First-principles data

1. Al at the Σ5 (310)[001] symmetric tilt grain boundary in bcc W, one solute atom per 0.79 nm²: DFT (PBEsol) (remark: only its sign in r2SCAN was checked against measurements) Rice-Wang change in the work of separation per solute atom (negative if embrittling) (solute at its most stable site on either fracture surface) -1.61 eV
2. Bi at the bcc Mo Σ5 (210)[001] symmetric tilt GB, area per solute atom of 0.89 nm²: RPBE (remark: only its sign in r2SCAN was checked against measurements) Rice-Wang change in the work of separation per solute atom (negative if embrittling) (solute left where the cleavage finds it) -2.23 eV
3. P at the Ir(111)/TaN(0001) coincidence interface with N-terminated WC-type TaN, one solute atom per 1.02 nm², with TaN strained 2.7% and 2.7% to fit a 16:13 surface-cell match at 13.9° rotation: r2SCAN meta-GGA (remark: this method missed its lab check; an idealized interface, with no sites tried inside the TaN; the fracture surfaces are metastable) Rice-Wang change in the work of separation per solute atom (negative if embrittling) (solute on the TaN fracture surface) 0.27 eV, change in the work of separation per area (solute on the TaN fracture surface) 0.04 J/m²
4. Nb segregated to the coincidence interface between Ru(0001) and Ta-terminated TaN(0001) in the WC structure, one solute atom per 1.01 nm², with TaN strained 2.2% and 2.2% to fit a 16:13 surface-cell match at 13.9° rotation: r2SCAN meta-GGA (remark: this method missed its lab check; an idealized interface, with no sites tried inside the TaN; the host has moments that may be an artifact; the conductor would break within itself first) Rice-Wang change in the work of separation per solute atom (negative if embrittling) (solute on the Ru fracture surface) -0.37 eV, change in the work of separation per area (solute on the Ru fracture surface) -0.06 J/m²
5. Zn solute atom in the Σ9 (221)/[1-10] symmetric tilt GB of face-centred cubic Rh, area per solute atom of 0.87 nm²: DFT (PBEsol) (remark: only its sign in r2SCAN was checked against measurements) Rice-Wang change in the work of separation per solute atom (negative if embrittling) (solute left where the cleavage finds it) -0.43 eV
6. In at the Σ27 (115) symmetric tilt grain boundary (tilt axis [1-10]) in fcc Cu, area per solute atom of 1.00 nm²: r2SCAN meta-GGA (remark: only its sign was checked against measurements) Rice-Wang change in the work of separation per solute atom (negative if embrittling) (solute at its most stable site on either fracture surface) -0.72 eV, change in the work of separation per area (solute at its most stable site on either fracture surface) -0.12 J/m²
7. Ga at the coincidence interface of Ru(0001) with O-terminated α-quartz SiO2(0001), one solute atom per 0.82 nm², matched at 13:4 surface cells, rotated by 13.9°, SiO2 strained by -0.9% and -0.9%: DFT (PBEsol) (remark: the same calculation in r2SCAN missed its lab check; an idealized interface, with no sites tried inside the SiO2; the fracture surfaces are metastable; the bare oxygen-rich face may have a lower form) Rice-Wang change in the work of separation per solute atom (negative if embrittling) (solute on the Ru fracture surface) -0.62 eV
8. hcp Ru (10-12)[1-210] symmetric tilt grain boundary containing Ar, area per solute atom of 0.69 nm²: RPBE (remark: only its sign in r2SCAN was checked against measurements) Rice-Wang change in the work of separation per solute atom (negative if embrittling) (solute left where the cleavage finds it) -5.50 eV